α-cristobalite SiO2(101) with 4.9 single silanols per nm², band of the bend of OH bonded to Si (mixed with the Si-O stretch of OH bonded to Si; motion of the slab's own bonds; the higher in wavenumber of 2 such; one mode per cell) at the reacting site after the step Mg-O-H* + HfCl4 → Mg-O-HfCl3* + HCl (earlier: MgCp2 binds at O-H and loses Cp as CpH, then H2O replaces the grafted group's Cp with OH, releasing CpH), 1.6 nm² cell / PBEsol (remark: not checked against measurements; the product may have lower forms) / infrared intensity (per cell, field normal to the surface) 15 km/mol